Computed values

## Rh2IrGa3 (space group P4/mmm)
DFT (r2SCAN) results
plasma frequency ωp: 4.67 eV
root-mean-square Fermi velocity: 6.32 ×10⁵ m/s
bulk resistivity × electron mean free path: 17.1 ×10⁻¹⁶ Ω m²
minimum plasma frequency: 4.49 eV
largest principal plasma frequency: 4.76 eV
resistivity–mean free path product along the best axis: 16.2 ×10⁻¹⁶ Ω m²

## Mg2TiIn4 (space group I4/mmm)
DFT (r2SCAN) results
plasma frequency ωp: 4.76 eV
root-mean-square Fermi velocity: 8.39 ×10⁵ m/s
bulk resistivity × electron mean free path: 18.7 ×10⁻¹⁶ Ω m²

## Hf2Co3Si5 (space group Cmc21)
DFT (r2SCAN) results
plasma frequency ωp: 2.40 eV
root-mean-square Fermi velocity: 3.28 ×10⁵ m/s
bulk resistivity × electron mean free path: 29.9 ×10⁻¹⁶ Ω m²
minimum plasma frequency: 1.11 eV
largest principal plasma frequency: 3.61 eV
resistivity–mean free path product along the best axis: 13.7 ×10⁻¹⁶ Ω m²

## Y3RuSn3 (space group C2/m)
DFT (r2SCAN) results
plasma frequency ωp: 2.44 eV
root-mean-square Fermi velocity: 3.07 ×10⁵ m/s
bulk resistivity × electron mean free path: 28.0 ×10⁻¹⁶ Ω m²
minimum plasma frequency: 1.76 eV
largest principal plasma frequency: 2.89 eV
resistivity–mean free path product along the best axis: 21.9 ×10⁻¹⁶ Ω m²

## Sc3Ni11Si4 (space group P63/mmc)
DFT (r2SCAN) results
plasma frequency ωp: 1.96 eV
root-mean-square Fermi velocity: 1.51 ×10⁵ m/s
bulk resistivity × electron mean free path: 21.4 ×10⁻¹⁶ Ω m²
minimum plasma frequency: 1.74 eV
largest principal plasma frequency: 2.34 eV
resistivity–mean free path product along the best axis: 16.0 ×10⁻¹⁶ Ω m²

## Zr4Cu2In5 (space group P2/m)
DFT (r2SCAN) results
plasma frequency ωp: 2.90 eV
root-mean-square Fermi velocity: 3.09 ×10⁵ m/s
bulk resistivity × electron mean free path: 19.4 ×10⁻¹⁶ Ω m²
minimum plasma frequency: 1.87 eV
largest principal plasma frequency: 4.05 eV
resistivity–mean free path product along the best axis: 10.1 ×10⁻¹⁶ Ω m²

## Mg2Ni3Rh (space group P63/mmc)
DFT (r2SCAN) results
plasma frequency ωp: 3.83 eV
root-mean-square Fermi velocity: 3.94 ×10⁵ m/s
bulk resistivity × electron mean free path: 15.0 ×10⁻¹⁶ Ω m²
minimum plasma frequency: 2.53 eV
largest principal plasma frequency: 4.34 eV
resistivity–mean free path product along the best axis: 11.6 ×10⁻¹⁶ Ω m²

## Ta2Mn3Os (space group R-3m)
DFT (r2SCAN) results
plasma frequency ωp: 2.87 eV
root-mean-square Fermi velocity: 2.34 ×10⁵ m/s
bulk resistivity × electron mean free path: 14.9 ×10⁻¹⁶ Ω m²
minimum plasma frequency: 2.84 eV
largest principal plasma frequency: 2.93 eV
resistivity–mean free path product along the best axis: 14.0 ×10⁻¹⁶ Ω m²

## TiTe (space group I41md)
DFT (r2SCAN) results
plasma frequency ωp: 0.81 eV
root-mean-square Fermi velocity: 2.22 ×10⁵ m/s
bulk resistivity × electron mean free path: 183 ×10⁻¹⁶ Ω m²
minimum plasma frequency: 0.58 eV
largest principal plasma frequency: 0.91 eV
resistivity–mean free path product along the best axis: 151 ×10⁻¹⁶ Ω m²

## BaMgCuSn2 (space group I-4m2)
DFT (r2SCAN) results
plasma frequency ωp: 3.94 eV
root-mean-square Fermi velocity: 7.62 ×10⁵ m/s
bulk resistivity × electron mean free path: 24.7 ×10⁻¹⁶ Ω m²
minimum plasma frequency: 3.29 eV
largest principal plasma frequency: 4.23 eV
resistivity–mean free path product along the best axis: 22.2 ×10⁻¹⁶ Ω m²

## Sc4CuGa3 (space group Pmm2)
DFT (r2SCAN) results
plasma frequency ωp: 3.36 eV
root-mean-square Fermi velocity: 3.56 ×10⁵ m/s
bulk resistivity × electron mean free path: 16.7 ×10⁻¹⁶ Ω m²
minimum plasma frequency: 2.17 eV
largest principal plasma frequency: 4.54 eV
resistivity–mean free path product along the best axis: 10.2 ×10⁻¹⁶ Ω m²

## Ca4Y3ScTe8 (space group R-3m)
r2SCAN+rVV10 results
plasma frequency ωp: 3.54 eV
root-mean-square Fermi velocity: 5.65 ×10⁵ m/s
bulk resistivity × electron mean free path: 23.5 ×10⁻¹⁶ Ω m²
minimum plasma frequency: 2.82 eV
largest principal plasma frequency: 3.85 eV
resistivity–mean free path product along the best axis: 20.1 ×10⁻¹⁶ Ω m²

## SrCu2Bi2 (space group P21/m)
r2SCAN+rVV10 results
plasma frequency ωp: 4.30 eV
root-mean-square Fermi velocity: 7.52 ×10⁵ m/s
bulk resistivity × electron mean free path: 22.2 ×10⁻¹⁶ Ω m²
minimum plasma frequency: 2.35 eV
largest principal plasma frequency: 4.99 eV
resistivity–mean free path product along the best axis: 16.2 ×10⁻¹⁶ Ω m²

## Li2PuN2 (space group P-3m1)
DFT (r2SCAN) results
plasma frequency ωp: 1.29 eV
root-mean-square Fermi velocity: 2.18 ×10⁵ m/s
bulk resistivity × electron mean free path: 79.3 ×10⁻¹⁶ Ω m²
minimum plasma frequency: 0.53 eV
largest principal plasma frequency: 1.54 eV
resistivity–mean free path product along the best axis: 57.5 ×10⁻¹⁶ Ω m²

## Mn2PtAl (space group I-4m2)
DFT (r2SCAN) results
plasma frequency ωp: 2.01 eV
root-mean-square Fermi velocity: 2.22 ×10⁵ m/s
bulk resistivity × electron mean free path: 29.7 ×10⁻¹⁶ Ω m²
minimum plasma frequency: 2.00 eV
largest principal plasma frequency: 2.01 eV
resistivity–mean free path product along the best axis: 28.5 ×10⁻¹⁶ Ω m²

## DyNiGe2 (space group Immm)
DFT (r2SCAN) results
plasma frequency ωp: 3.95 eV
root-mean-square Fermi velocity: 5.29 ×10⁵ m/s
bulk resistivity × electron mean free path: 17.9 ×10⁻¹⁶ Ω m²
minimum plasma frequency: 2.84 eV
largest principal plasma frequency: 4.51 eV
resistivity–mean free path product along the best axis: 14.0 ×10⁻¹⁶ Ω m²